First-principles data

Task: estimate the r2SCAN+rVV10 result for K₃AsSe₃ in P2₁3, No. 198.
Answer: mean on-site force constant Φ_ii of K 32 N/m, mean on-site force constant Φ_ii of As 155 N/m and mean on-site force constant Φ_ii of Se 79 N/m

Task: estimate the r²SCAN result for Ba(OH)Br in Pnma.
Answer: mean on-site force constant Φ_ii of Ba 92 N/m, mean on-site force constant Φ_ii of O 328 N/m, mean on-site force constant Φ_ii of H 277 N/m and mean on-site force constant Φ_ii of Br 31 N/m